Simulation summary

Compound  Symmetry  Functional  Result  experimental value
Ag₂MgSiSe₄  I-4, No. 82  r2SCAN+rVV10  volumetric mass density 4.90 g/cm^3; E_compound − E_competing phases 32 meV atom⁻¹; cohesive energy Ec 3.56 eV per atom  -
Zn3TeSe2  P3m1  DFT (r2SCAN)  volumetric mass density 5.41 g/cm^3; E_compound − E_competing phases 31 meV atom⁻¹; cohesive energy Ec 2.68 eV per atom  -
Ba₄Sr₄Y₄Al₃SiO₁₇N₂F  Pm, No. 6  DFT (r2SCAN)  volumetric mass density 5.51 g/cm^3; cohesive energy Ec 6.11 eV per atom  -
NiO  Fm-3m  r2SCAN+U  volumetric mass density 6.78 g/cm^3  density 6.809 g/cm³ (bunsenite, X-ray density)
CaMg₃O₄  Cmmm, No. 65  DFT (r2SCAN)  volumetric mass density 3.51 g/cm^3; E_compound − E_competing phases 97 meV atom⁻¹; cohesive energy Ec 5.26 eV per atom  -
LiTlBa2Mg4W2O8(PO4)4  C2  DFT (r2SCAN)  volumetric mass density 5.09 g/cm^3; E_compound − E_competing phases 48 meV atom⁻¹; cohesive energy Ec 5.59 eV per atom  -
Ag₇Au₁₁In₂  P4mm, No. 99  DFT (r2SCAN)  volumetric mass density 14.73 g/cm^3; E_compound − E_competing phases 13 meV atom⁻¹; cohesive energy Ec 3.23 eV per atom; electronic density of states at the Fermi level N(EF) 0.24 per eV per atom  -
beta-hafnium nitride bromide  -  DFT (r2SCAN)  volumetric mass density 7.92 g/cm^3; E_compound − E_competing phases -150 meV atom⁻¹; cohesive energy Ec 6.07 eV per atom  -
LiCuO₂  Pnnm, No. 58  DFT (r2SCAN)  volumetric mass density 4.71 g/cm^3; cohesive energy Ec 4.02 eV per atom  -
Ni4Al3Si  R-3m  DFT (r2SCAN)  volumetric mass density 6.20 g/cm^3; E_compound − E_competing phases 18 meV atom⁻¹; electronic density of states at the Fermi level N(EF) 0.33 per eV per atom  -
Ga₂GeTe  I-42d, No. 122  r2SCAN+rVV10  volumetric mass density 5.39 g/cm^3; E_compound − E_competing phases -15 meV atom⁻¹; cohesive energy Ec 3.38 eV per atom  -
Sc₁₁Tl₂B₂₀  P-6m2, No. 187  DFT (r2SCAN)  volumetric mass density 4.98 g/cm^3; E_compound − E_competing phases 24 meV atom⁻¹; cohesive energy Ec 6.04 eV per atom; electronic density of states at the Fermi level N(EF) 0.35 per eV per atom  -
BiCu3S3  P212121  DFT (r2SCAN)  volumetric mass density 6.12 g/cm^3; E_compound − E_competing phases 12 meV atom⁻¹; cohesive energy Ec 3.55 eV per atom  density 6.19 g/cm³ (wittichenite)
VFe  Pm-3m, No. 221  DFT (r2SCAN)  volumetric mass density 7.01 g/cm^3; cohesive energy Ec 4.72 eV per atom; electronic density of states at the Fermi level N(EF) 0.814 per eV per atom  -
SbS  C2/c, No. 15  r2SCAN+rVV10  volumetric mass density 4.38 g/cm^3; E_compound − E_competing phases 27 meV atom⁻¹; cohesive energy Ec 3.17 eV per atom  -
Y₅Hf₃N₈  P4/mmm, No. 123  DFT (r2SCAN)  volumetric mass density 8.52 g/cm^3; cohesive energy Ec 6.78 eV per atom; electronic density of states at the Fermi level N(EF) 0.186 per eV per atom  -
PtAuSe₄  P2/m, No. 10  r2SCAN+D4  volumetric mass density 9.05 g/cm^3; E_compound − E_competing phases 38 meV atom⁻¹; electronic density of states at the Fermi level N(EF) 0.44 per eV per atom  -
Se₃O₄  R-3, No. 148  DFT (r2SCAN)  volumetric mass density 3.73 g/cm^3; E_compound − E_competing phases 75 meV atom⁻¹; cohesive energy Ec 3.24 eV per atom  -
ScNiRh₂B  P4/mmm, No. 123  DFT (r2SCAN)  volumetric mass density 8.21 g/cm^3; E_compound − E_competing phases -13 meV atom⁻¹; cohesive energy Ec 5.90 eV per atom; electronic density of states at the Fermi level N(EF) 0.04 per eV per atom  -
CuAlGe₂N₄  Pc, No. 7  DFT (r2SCAN)  volumetric mass density 5.54 g/cm^3; E_compound − E_competing phases 61 meV atom⁻¹; cohesive energy Ec 4.74 eV per atom  -
Ho₃Tl₄  R-3, No. 148  DFT (r2SCAN)  volumetric mass density 11.82 g/cm^3; E_compound − E_competing phases 9 meV atom⁻¹; electronic density of states at the Fermi level N(EF) 0.64 per eV per atom  -
Tl₂Pb₄La₄Ti₅O₂₁  P4/m, No. 83  DFT (r2SCAN)  volumetric mass density 7.22 g/cm^3; E_compound − E_competing phases 154 meV atom⁻¹; cohesive energy Ec 5.87 eV per atom  -
CaYGaGeO₆  I4₁/a, No. 88  r2SCAN+rVV10  volumetric mass density 5.01 g/cm^3; E_compound − E_competing phases 10 meV atom⁻¹; cohesive energy Ec 5.93 eV per atom  -
Co₃GeSi₂  P6/mmm, No. 191  DFT (r2SCAN)  volumetric mass density 6.73 g/cm^3; E_compound − E_competing phases 98 meV atom⁻¹; cohesive energy Ec 4.80 eV per atom; electronic density of states at the Fermi level N(EF) 0.29 per eV per atom  -